Within GGA-PBEsol, the (010) face of hafnium titanium molybdenum nitride (Hf2TiMoN2) [Amm2, no. 38] (slab thickness = 7.5 Å) is found to have a work function of 3.77 eV. A (100)-oriented film of cobalt silicide (Co3Si) (with a thickness of about 8 Å) was studied in HSE12s (remark: doubtful), where its work function equals 4.31 eV.